DFT results

- pyrite FeS2 (Pa-3), no spin: r²SCAN crystallographic density Dx 5.05 g/cm³, cohesive energy per atom 4.03 eV per atom; vs expt.: FeS2 (Pa-3): cohesive energy = 1152.1 kJ/mol (standard enthalpy of atomisation at 298 K); FeS2 (pyrite, Pa-3): density = 5.02 g/cm³ (specific gravity)
- BaSm₃Fe₄O₁₁ (Pm, No. 6): HSE crystallographic density Dx 6.95 g/cm³, energy relative to competing phases 85 meV/atom
- Rb₅Te₂Br (R3m, No. 160): r²SCAN crystallographic density Dx 3.23 g/cm³, energy relative to competing phases 37 meV/atom, cohesive energy per atom 2.57 eV per atom
- CaMnBi₂ (P4/nmm, No. 129): r²SCAN crystallographic density Dx 7.52 g/cm³, cohesive energy per atom 2.98 eV per atom, DOS at the Fermi level 0.238 per eV per atom
- TaNi₂P (Pnma, No. 62): r²SCAN crystallographic density Dx 11.15 g/cm³, energy relative to competing phases 31 meV/atom, cohesive energy per atom 5.79 eV per atom, DOS at the Fermi level 0.34 per eV per atom
- Ba₂AsF (Pmmn, No. 59): r²SCAN crystallographic density Dx 4.80 g/cm³, energy relative to competing phases 33 meV/atom, cohesive energy per atom 4.33 eV per atom
- Sn₅Sb₂Se₈ (P3̄m1, No. 164): r²SCAN+rVV10 crystallographic density Dx 6.04 g/cm³, energy relative to competing phases 37 meV/atom, cohesive energy per atom 3.35 eV per atom, DOS at the Fermi level 0.00 per eV per atom
- TiTeI (C2/m, No. 12): r²SCAN+rVV10 crystallographic density Dx 5.54 g/cm³, energy relative to competing phases 3 meV/atom, cohesive energy per atom 3.86 eV per atom, DOS at the Fermi level 0.24 per eV per atom
- MnCoSb (R3̄m, No. 166): r²SCAN crystallographic density Dx 7.79 g/cm³, energy relative to competing phases 107 meV/atom, cohesive energy per atom 3.58 eV per atom, DOS at the Fermi level 0.47 per eV per atom
- ordered Ti₂Ta₀.₅Nb₂.₅ (P4/mmm, No. 123): GGA-PBE crystallographic density Dx 7.82 g/cm³, energy relative to competing phases 46 meV/atom, cohesive energy per atom 6.37 eV per atom, DOS at the Fermi level 1.87 per eV per atom
- LiLaTc2O6 (R-3): r²SCAN crystallographic density Dx 6.25 g/cm³, energy relative to competing phases 33 meV/atom, cohesive energy per atom 5.80 eV per atom
- NiZrTa₂O₈ (P2, No. 3): GGA-PBE crystallographic density Dx 7.49 g/cm³, energy relative to competing phases 42 meV/atom, cohesive energy per atom 6.96 eV per atom
- rock-salt thallium bromide: r²SCAN+rVV10 crystallographic density Dx 6.56 g/cm³, energy relative to competing phases 33 meV/atom, cohesive energy per atom 2.84 eV per atom; vs expt.: TlBr (CsCl type, Pm-3m): density = 7.453 g/cm³ (powder, 301 K, X-ray diffraction); TlBr (Pm-3m): cohesive energy = 2.4 eV per atom
- chalcopyrite CuInSe2 (I-42d): r²SCAN crystallographic density Dx 5.68 g/cm³, energy relative to competing phases -45 meV/atom, cohesive energy per atom 3.40 eV per atom; vs expt.: density = 5.77 g/cm³ (chalcopyrite), cohesive energy = 3.239 eV per atom (heat of atomization)
- Mg(OH)₂·3H₂O (Cc, No. 9): r²SCAN+rVV10 crystallographic density Dx 1.88 g/cm³, energy relative to competing phases 47 meV/atom, cohesive energy per atom 3.80 eV per atom
- Li₄Co₅O₁₀ (C2/m, No. 12): r²SCAN crystallographic density Dx 5.01 g/cm³, energy relative to competing phases 10 meV/atom, cohesive energy per atom 4.73 eV per atom, DOS at the Fermi level 0.24 per eV per atom
- WOsSi₃ (I4mm, No. 107), non-spin-polarized: r²SCAN crystallographic density Dx 11.49 g/cm³, cohesive energy per atom 6.19 eV per atom, DOS at the Fermi level 0.26 per eV per atom
- SrAu₂Cd₂ (I4/mmm, No. 139): r²SCAN crystallographic density Dx 9.65 g/cm³, energy relative to competing phases -50 meV/atom, cohesive energy per atom 2.71 eV per atom, DOS at the Fermi level 0.43 per eV per atom
- chalcopyrite MgSnAs₂: GGA-PBE crystallographic density Dx 4.26 g/cm³, energy relative to competing phases -13 meV/atom, cohesive energy per atom 2.97 eV per atom
- magnesium bromate (Mg(BrO₃)₂) (P2₁/c, No. 14): r²SCAN crystallographic density Dx 3.24 g/cm³, energy relative to competing phases 189 meV/atom, cohesive energy per atom 2.87 eV per atom
- UGeP (P4/nmm): r²SCAN crystallographic density Dx 9.33 g/cm³, energy relative to competing phases 141 meV/atom, cohesive energy per atom 5.00 eV per atom, DOS at the Fermi level 0.84 per eV per atom
- Cs₂LiVS₄ (Fddd, No. 70): GGA-PBE crystallographic density Dx 2.94 g/cm³, energy relative to competing phases 21 meV/atom, cohesive energy per atom 3.80 eV per atom
- K₃TcO₂F₃ (P4/mmm, No. 123): r²SCAN crystallographic density Dx 3.54 g/cm³, energy relative to competing phases 48 meV/atom, cohesive energy per atom 4.36 eV per atom
- Cs₂BaPuO₆ (Fm3̄m, No. 225): r²SCAN crystallographic density Dx 6.26 g/cm³, energy relative to competing phases 53 meV/atom, cohesive energy per atom 4.68 eV per atom
- Co₃InN (Pm3̄m, No. 221): r²SCAN crystallographic density Dx 9.10 g/cm³, energy relative to competing phases 41 meV/atom, cohesive energy per atom 4.27 eV per atom, DOS at the Fermi level 0.31 per eV per atom
- Sm₂Zn₆Ge₃ (P6̄2m, No. 189): r²SCAN crystallographic density Dx 7.55 g/cm³, energy relative to competing phases -8 meV/atom, DOS at the Fermi level 0.13 per eV per atom
- PbThO₃ (P2₁/m, No. 11): r²SCAN crystallographic density Dx 9.25 g/cm³, energy relative to competing phases 78 meV/atom, cohesive energy per atom 6.39 eV per atom
- IrGe₃BAs₄ (P1, No. 1): r²SCAN crystallographic density Dx 7.23 g/cm³, energy relative to competing phases 55 meV/atom, cohesive energy per atom 4.25 eV per atom
- YPt4Al4 (P4/nmm): r²SCAN crystallographic density Dx 10.87 g/cm³, energy relative to competing phases 41 meV/atom, cohesive energy per atom 5.72 eV per atom, DOS at the Fermi level 0.45 per eV per atom
- Ca₃Zn₅Ge (Ima2, No. 46): r²SCAN crystallographic density Dx 4.67 g/cm³, energy relative to competing phases 7 meV/atom, cohesive energy per atom 2.36 eV per atom, DOS at the Fermi level 0.42 per eV per atom
- NdRh6InB2 (Fm-3m): r²SCAN crystallographic density Dx 10.28 g/cm³, DOS at the Fermi level 0.643 per eV per atom
- Na₂OsO₄ (P6̄2m, No. 189): r²SCAN crystallographic density Dx 6.06 g/cm³, energy relative to competing phases 10 meV/atom, cohesive energy per atom 4.61 eV per atom